Calculated properties

- NbSi$_2$(10-12) slab with one Zn atom substituted at the Nb site 4.1 Å below its Si-terminated surface: rev-vdW-DF2 z(Zn) − z(top atoms of clean surface) -4.09 Å, Zn offset from the lattice site 0.07 Å, shortest d(Zn–Si) 2.63 Å, shortest d(Zn–Nb) 3.07 Å, q$_{Bader}$(Zn) 0.24 e, max. host atom displacement 0.16 Å
- In-Ga-Zn oxide (amorphous, 2:1:3 metal atomic ratio), O atom (bonded to 2 In and 1 Zn; 3.55 Å from the defect) at an O vacancy holding two H (charge 0; as two H on metals; the missing O was bonded to 1 In, 1 Ga and 2 Zn; nearest metals Ga at 1.9 Å, Zn at 2.1 Å, Zn at 2.1 Å, In at 2.4 Å and Zn at 3.3 Å): DFT (r2SCAN) (remark: such values missed their lab check; a learned potential made the glass; the sign means little, as η is near 1) NQCC C_Q for ¹⁷O 3.90 MHz, η (EFG) 0.94